Computed values

When the AlFe$_{2}$Mo (110) surface (#225) (t$_{film}$ = 8.2 Å) is calculated with GGA-PBEsol (remark: not the ground state), the work function is 4.83 eV.

When the (110) surface of Pt2NiCu3 (C2/m) (10.1 Å film) is calculated with HSE06 hybrid DFT, the work function is 4.61 eV.

When the V$_{3}$S$_{4}$ (010) surface (#12) (t$_{film}$ = 7.9 Å) is calculated with r2SCAN meta-GGA (remark: not the ground state; doubtful), the work function is 5.09 eV.

We ran GGA-PBEsol on the (010) surface of La2NiSb (Pnma) (6.7 Å film) and found that its work function is 3.18 eV.

We ran HSE06 hybrid DFT on the Co$_{2}$Nb (10$\bar{1}$0) surface (#194) (t$_{film}$ = 12.2 Å) (remark: doubtful) and found that its work function is 4.09 eV.

We ran vdW-DF-cx on the Nb$_{3}$TiC$_{2}$P$_{2}$ (11$\bar{2}$0) surface (#156) (t$_{film}$ = 8.1 Å) and found that its work function is 4.21 eV.

We ran HSE06 hybrid DFT on the (010) surface of MnRhP (Pnma) (3.6 Å film) and found that its work function is 4.28 eV.

When the Rh$_{2}$TaHf$_{3}$ (110) surface (#123) (t$_{film}$ = 4.6 Å) is calculated with r2SCAN meta-GGA, the work function is 3.98 eV.

We ran MS0 on the RhLaBN (001) surface (#129) (t$_{film}$ = 22.4 Å) and found that its work function is 1.75 eV.

When the (010) surface of LaY5Sb6 (C2/m) (13.1 Å film) is calculated with HSE06 hybrid DFT, the work function is 4.04 eV.

When the InMoO$_{4}$ (010) surface (#65) (t$_{film}$ = 6.8 Å) is calculated with GAM, the work function is 4.97 eV.

We ran optB88-vdW on the InIr$_{4}$Sc$_{5}$ (110) surface (#123) (t$_{film}$ = 6.6 Å) and found that its work function is 3.53 eV.

We ran r2SCAN meta-GGA on the Zn$_{6}$RhY$_{2}$ (11$\bar{2}$0) surface (#164) (t$_{film}$ = 11.1 Å) and found that its work function is 4.09 eV.

We ran GGA-PBEsol on the NiPtBa$_{2}$ (11$\bar{2}$0) surface (#160) (t$_{film}$ = 6.5 Å) and found that its work function is 2.54 eV.

We ran HSEsol on the GaPdRuHf (100) surface (#119) (t$_{film}$ = 8.4 Å) and found that its work function is 4.16 eV.

We ran r²SCAN+rVV10+SOC on the (100) surface of Hf2AlSi2 (Immm) (3.8 Å film) (remark: doubtful: the cells may differ in a second way, such as a distortion that only some of them made, so their differences needn't come from the stated change) and found that its work function is 4.53 eV.